1. tetragonal MgZrZn2 (space group P4/mmm): r²SCAN interband ε2 (0.5 eV) 50, interband ε2 (0.75 eV) 51, interband ε2 (1 eV) 50, interband ε2 (1.25 eV) 19, interband ε2 (1.5 eV) 13, interband ε2 (2 eV) 16
2. tetragonal RuPdAl2 (space group P4/mmm): r²SCAN interband ε2 (0.5 eV) 11, interband ε2 (0.75 eV) 9.0, interband ε2 (1 eV) 11, interband ε2 (1.25 eV) 14, interband ε2 (1.5 eV) 18, interband ε2 (2 eV) 16